Computed values

| Formula | System | Theory | Remark | Maximum harmonic vibrational wavenumber of H [cm^-1] | q_Bader(H) [e] |
|---|---|---|---|---|---|
| hydrogen interstitial defect in a-In-Nb-O, In/Nb = 5/1 | q = -1, H bound to 3 In at 1.84/2.09/2.15 Å, closest H···O contact 2.38 Å | DFT-r2SCAN | a learned potential made the glass; this method's wavenumbers just missed their lab check | 1548 | -0.46 |
| hydrogen interstitial (H_i) in a-In-Si-Zn-O with In:Si:Zn = 3:1:2 | one H–Zn bond (1.66 Å) and one H–In bond (1.85 Å), first O neighbour of H at 2.38 Å, defect in the -1 charge state | DFT-r2SCAN | a learned potential made the glass; this method's wavenumbers just missed their lab check | 1841 | -0.45 |
| substitutional hydrogen on an oxygen site, H_O, in amorphous gallium tin zinc oxide (Ga:Sn:Zn = 1:2:4) | one H–Sn bond (1.83 Å) and one H–Zn bond (1.92 Å), first O neighbour of H at 2.38 Å, defect in the +1 charge state | DFT-r2SCAN | a learned potential made the glass; this method's wavenumbers just missed their lab check | 1476 | -0.42 |
| hydrogen interstitial defect in a-In-La-O, In/La = 5/1 | charge state -1, H bonded to two In atoms (1.84 and 2.41 Å), closest O 2.44 Å away from H | DFT-r2SCAN | a learned potential made the glass; this method's wavenumbers just missed their lab check | 1397 | -0.47 |
| hydrogen interstitial defect in a-In-Mg-O, In/Mg = 5/1 | charge -1, with H bonded to In at 1.80 Å, Mg at 2.04 Å, In at 2.38 Å, and 2.32 Å from the nearest O | DFT-r2SCAN | a learned potential made the glass; this method's wavenumbers just missed their lab check | 1605 | -0.48 |